DFT results

GGA-PBEsol predicts that SnY4PTe2 [Imma, no. 74] (C2/m order with 62% unlike pairs) has a longitudinal acoustic velocity (polycrystalline average) of 4.588 km s⁻¹, a transverse acoustic velocity v_T in polycrystalline form of 2.639 km s⁻¹ and a Debye temperature Θ_D from the average sound velocity of 291.1 K.
MACE-MPA-0 (machine-learned potential) gives GaNiZr4N2 [P-6m2, no. 187] (-0.75% biaxial strain in the (0001) plane) a volume per atom of 15.4 Å^3/atom.
r²SCAN predicts that BiGa2O5 [C2/c, no. 15] has a D_calc of 7.458 g/cc, a mean NN distance of 1.994 Å, a lattice constant a of 9.990 Å, a cell length b of 5.494 Å, a lattice constant c of 7.413 Å and a conventional unit cell angle β of 110.3 deg.
BLYP predicts that InZn6SrBa [P-3m1, no. 164] (P-3m1 order with 100% unlike pairs) (remark: doubtful: it includes the strain energy of another functional's geometry) has a formation enthalpy of -0.23 eV/atom.
PET-OMat-S (machine-learned potential) predicts that Sc2Cu4SiGeC2 [Amm2] (remark: without LO-TO splitting) has a highest phonon wavenumber at q = 0 (without LO–TO splitting) of 694 cm⁻¹.
MS2 predicts that monteponite (CdO) has a DOS within ~0.2 eV of E_F of 0.216 states/eV per atom and an average band velocity magnitude at E_F of 2.226 10⁵ m/s.
MS1 predicts that BeSnMg2Se4 [C2/m, no. 12] (remark: doubtful: it includes the strain energy of another functional's geometry) has a formation enthalpy of -0.69 eV/atom.
mBJ+SOC predicts that Ac2O3 [P-3m1, no. 164] (-3% biaxial strain in the (0001) plane, other dimensions held) has a computed VBM–CBM gap of 4.81 eV.
sX-LDA predicts that rock salt AlP [Fm-3m, no. 225] has a computed VBM–CBM gap of 0.00 eV. As measured, AlP (zincblende, F-43m) has a band gap of 2.45 eV (298 K, indirect).
GGA-PBEsol gives FeNaClBr3 [P1, no. 1] a net magnetization of 0.00 μ_B/atom.
GGA-PBEsol gives V2NiCoSb4 [P-3m1, no. 164] a volume per atom of 17.8 Å^3/atom.
GGA-PBEsol predicts that SrBaNH [P6_3mc, no. 186] (on the lattice of BaCaNH) has a median photon energy of the optical transitions of 4.208 eV.